When Ba4Ga(CN2)N3 (space group P21/c) is calculated with r2SCAN shifted to the HSE06 gap, the theoretical absorption edge offset above E$_{g}$ is 0.24 eV, the direct optical absorption onset E$_{onset}$ at 10 μm⁻¹ is 3.35 eV, the direct optical absorption coefficient α at λ = 589 nm is 0.00 per μm and the ideal solar cell efficiency for a 0.5 μm thick absorber with direct absorption only is 7.2 %.

When monoclinic Cl$_{3}$KNaRb (space group P2$_{1}$/m) is calculated with r2SCAN+rVV10, the energy above the convex hull is 30 meV per atom, the crystal binding energy relative to isolated atoms is 3.35 eV atom⁻¹ and the density is 2.40 g/cc.

When triclinic CsF$_{8}$Sn$_{2}$V (space group P$\bar{1}$) is calculated with r2SCAN+U shifted to the HSE06 gap, the n$_{∞}$ is 1.64, the high-frequency dielectric constant ε$_{∞}$ is 2.68, the real part of the complex refractive index at 589 nm is 1.66, the Δn (long-wavelength limit) is 0.067, the double refraction for 589 nm light is 0.078 and the Abbe no. is 34.

We ran r²SCAN on triclinic As$_{4}$O$_{9}$Y$_{2}$ (space group P$\bar{1}$) and found that its DOS effective mass m$_{d}$* of the conduction band is 2.3 m_e, its effective DOS N$_{c}$ (T = 300 K) is 8.6e+19 per cm³, its energy separation to the next conduction band is 0.28 eV, its effective hole mass is 2.0 m_e, its hole DOS effective mass is 3.7 m_e and its N$_{v}$ at 300 K is 1.8e+20 per cm³.

When tetragonal AlPd$_{2}$SbTi$_{2}$ (space group I$\bar{4}$2d) is calculated with r²SCAN, the theoretical E$_{g}$^dir (with SOC) is 0.64 eV.

We ran r²SCAN on rhombohedral Ba$_{7}$Cl$_{2}$O$_{15}$Ru$_{4}$ (space group R$\bar{3}$m) and found that its shear modulus μ is 28.7 GPa, its Young's modulus (Y) is 75.6 GPa, its Poisson's ratio is 0.32, its density is 5.51 g/cc, its bulk modulus −V(∂P/∂V) is 68.7 GPa and its elastic anisotropy index Aᵁ is 1.4.

We ran r²SCAN on alpha-GaLi$_{5}$O$_{4}$ and found that its energy above the convex hull is 0.0 meV per atom, its crystal binding energy relative to isolated atoms is 4.31 eV atom⁻¹ and its density is 2.97 g/cc.

When rhombohedral Bi$_{2}$CHf$_{2}$ (space group R$\bar{3}$m) is calculated with r2SCAN+rVV10, the bulk modulus B$_{0}$ is 62 GPa.

We ran r2SCAN+rVV10 on lecontite (NH$_{4}$NaSO$_{4}$·2H$_{2}$O) and found that its DOS effective mass m$_{d}$* of the conduction band is 0.55 m_e, its effective DOS N$_{c}$ (T = 300 K) is 1e+19 per cm³, its energy separation to the next conduction band is 0.75 eV, its effective hole mass is 26 m_e, its hole DOS effective mass is 16 m_e and its N$_{v}$ at 300 K is 1.6e+21 per cm³.

When hexagonal Ca$_{4}$H$_{14}$Mg$_{3}$ (space group P$\bar{6}$2m) is calculated with r²SCAN, the shear modulus μ is 35.0 GPa, the Young's modulus (Y) is 85.1 GPa, the Poisson's ratio is 0.22, the density is 1.79 g/cc, the bulk modulus −V(∂P/∂V) is 50.1 GPa and the elastic anisotropy index Aᵁ is 0.11.

When hexagonal Au$_{6}$Ca$_{2}$Ge$_{3}$ (space group P$\bar{6}$2m) is calculated with r²SCAN, the average net Bader charge per Ca atom is 1.48 e, the average net Bader charge per Au atom is -0.60 e and the average net Bader charge per Ge atom is 0.21 e.

We ran r2SCAN+U on monoclinic CsO$_{4}$Rb$_{2}$U (space group C2/m) and found that its V$_{zz}$ at the Cs nucleus is -29.1 ×10²¹ V/m², its Cs quadrupolar asymmetry parameter η$_{Q}$ is 0.41, its magnitude of C$_{Q}$(Cs) is 2.42 MHz, its position of the highest-frequency peak in the cesium NQR spectrum is 0.509 MHz, its V$_{zz}$ at the Rb nucleus is -8.02 ×10²¹ V/m² and its Rb quadrupolar asymmetry parameter η$_{Q}$ is 0.66.